When a V atom (in Cl2HOV; bonded to O and 2 Cl, and to O of the surface) of the adsorbed product of the step O-VCl3* + H2O → O-VCl2(OH)* + HCl (earlier: VCl4 binds at O-H and loses Cl as HCl) on hydroxylated α-cristobalite SiO2(101) (single silanols, 4.9 OH/nm²) (coverage 0.61 per nm²) is calculated with r2SCAN ΔSCF on r2SCAN+rVV10 geometries (remark: not checked against measurements; the product may have lower forms; about the mean of a spin-split line; less sure for a transition metal in a compound), the ΔBE_i(V 2p3/2) vs. gas-phase VOCl3, V bonded to O and 3 Cl is -1.26 eV.